Calculated properties

[WC] CuCrO₂ (copper(I) chromite) (C2/m), point defect Sn_Cr, site fraction 1/8 (remark: doubtful: the moment doesn't fit the electron count, so bands are partly filled on this k-mesh): net spin moment of the cell = 3.376 μB, largest spin moment on one atom = 2.744 μB
[rev-vdW-DF2] ordered MoS₁.₂₅Se₀.₇₅ (P3m1), point defect Fe_Mo (site 3 of 4), 8.33% Fe-doped (remark: doubtful): net spin moment of the cell = 1.996 μB, largest spin moment on one atom = 1.237 μB
[PBEsol] ordered AlP₀.₃₇₅As₀.₆₂₅ (R3m), neutral point defect V_Al (site 8 of 8), supercell of 48 atoms (remark: doubtful: the moment doesn't fit the electron count, so bands are partly filled on this k-mesh): net spin moment of the cell = 1.206 μB, largest spin moment on one atom = 0.122 μB
[WC] HgCuAgI₄ (P222), point defect In_Hg, site fraction 1/4 (remark: doubtful): net spin moment of the cell = 0.447 μB, largest spin moment on one atom = 0.072 μB
[LDA] orthorhombic MgGeN2 (Pna21), C substituting for N (site 2 of 2), 12.5% C: net spin moment of the cell = 1 μB, largest spin moment on one atom = 0.336 μB
[revPBE+D3] ordered Ge₁.₅Si₁.₅N₄ (Pm), point defect Ga_Si (site 2 of 3), site fraction 1/6 (remark: doubtful: the moment doesn't fit the electron count, so bands are partly filled on this k-mesh): net spin moment of the cell = 0.678 μB, largest spin moment on one atom = 0.078 μB
[vdW-DF2] ordered Cs₀.₅K₀.₅F (P4/mmm), neutral point defect V_F (next to 4 Cs and 2 K), supercell of 32 atoms (remark: doubtful): net spin moment of the cell = 0.012 μB, largest spin moment on one atom = 0.002 μB
[PBEsol] ordered GaSe₀.₅S₀.₅, neutral point defect V_Ga (next to 1 Ga and 3 S) in a sheet, supercell of 36 atoms (remark: doubtful): net spin moment of the cell = 0.494 μB, largest spin moment on one atom = 0.020 μB
[PBE] wurtzite gallium monophosphide, neutral point defect V_P, supercell of 36 atoms (remark: doubtful): net spin moment of the cell = 0.195 μB, largest spin moment on one atom = 0.012 μB
[PBE+U] rutile-type manganous fluoride, point defect Fe_Mn, site fraction 1/8: net spin moment of the cell = 1 μB, largest spin moment on one atom = 4.672 μB
[PBEsol] ordered Cd₀.₅Zn₀.₅Te (P4̄m2), neutral point defect V_Cd, supercell of 32 atoms (remark: doubtful: the moment doesn't fit the electron count, so bands are partly filled on this k-mesh): net spin moment of the cell = 0.617 μB, largest spin moment on one atom = 0.038 μB
[r2SCAN+rVV10] Ga₂In₂SSe₃ (P3m1), point defect Ge_Ga (next to 1 In and 3 Se), (0001) biaxial strain ε_∥ = +1% (ordered-cell indexing), 1 of 8 sublattice sites (remark: doubtful: the moment doesn't fit the electron count, so bands are partly filled on this k-mesh): net spin moment of the cell = 0.700 μB, largest spin moment on one atom = 0.109 μB
[PBEsol] c-diindium trioxide, neutral point defect V_In (site 2 of 2), supercell of 40 atoms: net spin moment of the cell = 3 μB, largest spin moment on one atom = 0.293 μB
[PBEsol] 3C-carborundum, point defect N_C, 3.7% N-doped (remark: doubtful): net spin moment of the cell = 0.184 μB, largest spin moment on one atom = 0.002 μB
[RPBE] Na₃SbO₃ (I4̄3m), neutral point defect Liᵢ, supercell of 28 atoms: net spin moment of the cell = 0.999 μB, largest spin moment on one atom = 0.027 μB
[r2SCAN] GaTeCl, point defect Sn_Ga in a sheet, site fraction 1/12: net spin moment of the cell = 1 μB, largest spin moment on one atom = 0.156 μB
[PBEsol] LiGaO₂ (lithium metagallate) (Pna2₁), point defect Mn_Li, site fraction 1/8 (remark: doubtful: the moment doesn't fit the electron count, so bands are partly filled on this k-mesh): net spin moment of the cell = 5.038 μB, largest spin moment on one atom = 4.352 μB
[PBE] ordered Cd₀.₅Hg₀.₅S (R3m), point defect As_S (next to 3 Cd and 1 Hg), site fraction 1/14 (remark: doubtful): net spin moment of the cell = 0.246 μB, largest spin moment on one atom = 0.048 μB
[LDA] MnMoO₄ (manganese(II) molybdate) (P2/c), neutral point defect Mn_Mo, supercell of 24 atoms (remark: not the ground state): net spin moment of the cell = 11.02 μB, largest spin moment on one atom = 2.101 μB
[PBE] Cs₃SbAsI₉ (P3m1), neutral point defect V_Cs (site 2 of 3), supercell of 28 atoms: net spin moment of the cell = 0.978 μB, largest spin moment on one atom = 0.061 μB
[LDA] zinc-blende cadmium(II) telluride (F4̄3m), neutral point defect V_Cd, supercell of 32 atoms (remark: doubtful: the moment doesn't fit the electron count, so bands are partly filled on this k-mesh): net spin moment of the cell = 0.507 μB, largest spin moment on one atom = 0.028 μB
[PBEsol] Na₃PaF₈ (sodium octafluoroprotactinate) (I4/mmm), point defect Sr_Na (site 1 of 2), site fraction 1/6: net spin moment of the cell = 1 μB, largest spin moment on one atom = 0.419 μB
[PBE+D3(BJ)] Hf₄SSe₆Te (Pm), neutral point defect V_Se (site 1 of 6), supercell of 24 atoms (remark: doubtful: the moment doesn't fit the electron count, so bands are partly filled on this k-mesh): net spin moment of the cell = 1.425 μB, largest spin moment on one atom = 0.229 μB
[PBE+D3(BJ)] hexagonal H₂CdO₂, point defect P_O, (0001) biaxial strain ε_∥ = -1.6% (ordered-cell indexing), 1 of 12 sublattice sites: net spin moment of the cell = 0.999 μB